DFT results

LiAsSe2 (No. 12) (C2/m before relaxation) was studied in DFT-PBEsol, where its minimum pair distance r_min around Li sites equals 2.705 Å.